Computed values

m-HfO$_2$, Nb–F complex (Nb$_{\mathrm{Hf}}$–F$_{\mathrm{i}}$), charge -2, spin 1, about C1 symmetry, nucleus: Hf with 7 O at 2.00 to 2.32 Å, 3.8 Å from the atom with the most spin by PBEsol on HSE06 geometries (remark: hardly checked against measurements for such a metal; the isotropic part lacks core polarization) -> isotropic hyperfine coupling constant of ¹⁷⁷Hf 7.03 MHz, dipolar ¹⁷⁷Hf hyperfine coupling constant T (A∥ = a$_{iso}$ + 2T) 0.42 MHz